Task: estimate the HSE06 on r²SCAN+rVV10 geometries result for layered hexagonal (held flat) Al0.67Sc0.33N with Ti on 4.17% of the cation sites and C on 4.17% of the anion sites (stress-free, one quasi-random Al30Sc16Ti2C2N46 cell) (remark: this method missed its lab check).
Answer: calculated band gap (counting any defect levels) 2.20 eV

Task: estimate the r²SCAN+rVV10 result for SiH4 on fluorinated monoclinic HfO2(-111) with 18.3 F/nm² (not dissociated, surface concentration 0.76E14 cm-2) (remark: the surface is metastable, as it has a lower form).
Answer: shortest bond from adsorbate H to surface Hf 2.41 Å and largest change in Si-H bond length on adsorption 0.017 Å

Q: What does scalar-relativistic r²SCAN give for a single gas-phase pair of neutral As and Xe atoms (lowest-energy state found, μ > 0 for Xe(δ+) polarity)?
A: The dipole moment (0.3 Å apart) is -1.76 D, the dipole moment (0.35 Å apart) is 0.70 D, the dipole moment (0.4 Å apart) is -0.85 D, the dipole moment (0.45 Å apart) is -1.90 D, the dipole moment (0.5 Å apart) is -2.79 D and the dipole moment (0.6 Å apart) is 0.94 D.

Task: estimate the HSE06 result for Cr(Cd) in hexagonal CdS (remark: a charge may not be stable; this method missed its lab check).
Answer: highest stable charge 2 e

Task: estimate the r²SCAN + Boltzmann transport with a constant relaxation time result for rhombohedral ordered Na0.5Li2.5Sn2 [R3m] (geometry optimized at the r²SCAN level) (remark: this method missed its lab check on Hall coefficients for a constant mean free path).
Answer: ordinary weak-field Hall coefficient at 295 K (negative if electron-like) (field along a) -12.5 ×10⁻¹⁰ m³/C, ordinary weak-field Hall coefficient at 295 K (negative if electron-like) (field along c) -8.47 ×10⁻¹⁰ m³/C and ordinary weak-field Hall coefficient at 295 K (negative if electron-like) (averaged over directions) -11.1 ×10⁻¹⁰ m³/C

Q: What does r2SCAN give for SiO2 [P3121] (α-quartz structure, in shear on (11-20) along [0001], other stresses relaxed) (remark: the indices depend on the axes' setting, which may be turned 180° about c from the usual one)?
A: The strain energy (at 10.5% shear strain) is 20.3 meV/atom.

Task: estimate the PBEsol on rescaled r²SCAN geometries result for B hopping between interstitial positions in cubic tantalum carbide TaC [Fm-3m] (remark: not checked against measurements).
Answer: migration barrier for diffusion in three dimensions (without zero-point energy) 1.53 eV and migration barrier for diffusion in three dimensions (with zero-point energy from r2SCAN) 1.52 eV

Task: estimate the optB88-vdW//r²SCAN+rVV10 result for the reaction MoCl5 → MoCl4* + Cl* at a full inhibitor layer of 1,2,4-triazole (bound by triazole + OH* → C2H2N3* + H2O; 2.7 per nm²) on a-Al2O3 slab with 7.2 surface OH per nm² (1.11 nm² supercell) (remark: not checked against measurements; one patch of a glass that a learned potential made; the slab has a lower form).
Answer: reaction energy (from the separated reactants to the adsorbed products) -1.71 eV

Q: What does r2SCAN give for cubic SiC (3C, F-43m) with 3.12% of the carbon atoms replaced by indium (1.5×10²¹ cm⁻³) (neutral dopants arranged periodically, fixed undoped r2SCAN cell, without spin-orbit interaction) (remark: not checked against measurements)?
A: The shift of the valence band edge on doping (aligned at the host's cores) is -0.279 eV, the spectral weight kept by the valence band edge is 79 %, the share of the valence band edge on In is 1.8 %, the spin splitting of the valence band edge (minority minus majority) is 0.023 eV, the shift of the conduction band edge on doping (aligned at the host's cores) is 0.043 eV and the spectral weight kept by the conduction band edge is 93 %.

Q: What does PBEsol give for Mo:Hf0.5Zr0.5O2, tetragonal P42/nmc, 12.5% cation-site substitution with 6.25% cation-site vacancies as charge compensation (relaxed lattice parameters and positions (zero stress), one Zr14Hf12Mo4O64 SQS, no configurational averaging) (remark: not checked against measurements; the tetragonal cell is distorted, and is tetragonal only on average)?
A: The mean optical permittivity is 5.57.

Q: What does r²SCAN+rVV10 give for the reaction [C5H9O2]* + MoO2Cl2 → Cl* + [C5H9O2]MoO2Cl at a full inhibitor layer of pivalic acid (bound by tBuCOOH + NH2* → C5H9O2* + NH3; 3.4 per nm²), less one molecule per cell, on amorphous Si3N4 with surface densities of 4.3 NH2 and 4.3 NH per nm² (1.16 nm² supercell) (remark: not checked against measurements; from a constrained structure, not a true saddle; its edge-sharing tetrahedra may be unusually reactive; one patch of a glass that a learned potential made; the slab has a lower form)?
A: The transition-state energy (relative to the separated reactants) is 0.41 eV and the activation barrier (from the adsorbed state) is 1.44 eV.

Task: estimate the optB86b-vdW result for 2L α-In2Se3 (tetrahedral sides outward, AbBcA/BaCcB → AbBcA/CbAaC sliding) (under -4% biaxial strain, stacking listed bottom to top, anions in uppercase) (remark: not checked against measurements; a layer's own planes slip at some shifts, so it may keep its form only by symmetry; sensitive to the choice of valence shells).
Answer: energy of a shear domain wall (Frenkel-Kontorova model) 0.626 eV/nm, energy of a tensile domain wall (Frenkel-Kontorova model) 1.197 eV/nm and width of a tensile domain wall (Frenkel-Kontorova model) 6.91 nm

Q: What does DLPNO-CCSD(T)/CBS//B3LYP-D4 plus ωB97M-V/SMD solvation give for the aqueous cleavage of the B-F bond of [B(OH)F2-F]⁻ by water (helped by HF) (3 further explicit waters, etchant at 1 mol/L, dissociative path) (remark: this method missed its lab check; the change with temperature is unreliable; rough, as its top isn't a saddle)?
A: The log10 of the Eyring rate per bond in s⁻¹ (80 °C, 1 mol/L of etchant) is -1.3.

Q: What does r2SCAN give for Re on Mg's site in MgO [Fm-3m] (remark: the spin is unsure)?
A: The local moment on the Re atom (charge +4, in its PAW sphere) is 0.79 μB, the local moment on the Re atom (charge +3, in its PAW sphere) is 1.61 μB, the local moment on the Re atom (charge +2, in its PAW sphere) is 2.46 μB, the local moment on the Re atom (charge +1, in its PAW sphere) is 1.68 μB and the local moment on the Re atom (charge 0, in its PAW sphere) is 0.84 μB.

Task: estimate the r2SCAN result for an O atom (bonded to 3 In and 1 Zn; 3.52 Å from the defect) at an O vacancy (charge +2; the missing O was bonded to 4 In; nearest metals In at 2.1 Å, In at 2.3 Å, In at 2.6 Å, In at 2.7 Å and Zn at 3.0 Å) in amorphous In-Zn-O with In:Zn = 1:1 (remark: not checked against measurements; a learned potential made the glass; includes a lasting rearrangement of the glass; without the cell's charged background, about 0.2 eV higher per unit of positive charge; with the core hole its sign may differ).
Answer: initial-state O 1s binding-energy shift (relative to its element's mean in the defect-free film) 0.09 eV and initial-state O 1s binding-energy shift (relative to the same atom without the defect) -0.20 eV

Q: What does r2SCAN give for As(Mo) in cubic Mo [Im-3m]?
A: The relaxation volume (216-site supercell) is -1.6 Å³, the distance from the defect atom to the nearest Mo atom is 2.75 Å and the Bader charge of the As defect atom is -0.84 e.